Calculated properties

tetragonal MoSi2 [I4/mmm, No. 139], sodium hopping between interstitial positions by r2SCAN meta-GGA (remark: not checked against measurements; may not be converged with the cell's size) -> formation energy of the highest transition state for Na migration, referenced to bulk Na 9.47 eV
TiB2 [P6/mmm], Ag migration by the interstitial mechanism by r2SCAN meta-GGA (remark: not checked against measurements; may not be converged with the cell's size) -> formation energy of the highest transition state for Ag migration, referenced to bulk Ag 13.97 eV
hexagonal ZrB2 [P6/mmm, No. 191], tungsten hopping between interstitial positions by optB86b-vdW on r2SCAN geometries (remark: not checked against measurements; may not be converged with the cell's size; a lower path may be missing) -> formation energy of the highest transition state for W migration, referenced to bulk W 14.68 eV
cubic Ta [Im-3m, No. 229], ruthenium hopping between interstitial positions by optB86b-vdW on r2SCAN geometries (remark: not checked against measurements; a lower path may be missing) -> formation energy of the highest transition state for Ru migration, referenced to bulk Ru 3.54 eV
WSi2 [I4/mmm], Sn migration by the interstitial mechanism by PBEsol on r2SCAN geometries (remark: not checked against measurements; may not be converged with the cell's size; a lower, disordered structure isn't counted) -> formation energy of the highest transition state for Sn migration, referenced to bulk Sn 10.88 eV
cubic W [Pm-3n, No. 223], copper hopping between interstitial positions by PBEsol on r2SCAN geometries (remark: not checked against measurements) -> formation energy of the highest transition state for Cu migration, referenced to bulk Cu 6.40 eV
tetragonal Ti2N [P42/mnm, No. 136], lithium hopping between interstitial positions by RPBE on r2SCAN geometries (remark: not checked against measurements) -> formation energy of the highest transition state for Li migration, referenced to bulk Li 3.50 eV
hexagonal Hf [P63/mmc, No. 194], cobalt hopping between interstitial positions by RPBE on r2SCAN geometries (remark: not checked against measurements; a lower path may be missing) -> formation energy of the highest transition state for Co migration, referenced to bulk Co 1.44 eV
hexagonal Zr [P63/mmc, No. 194], silicon hopping between interstitial positions by r2SCAN meta-GGA (remark: not checked against measurements) -> formation energy of the highest transition state for Si migration, referenced to bulk Si 0.84 eV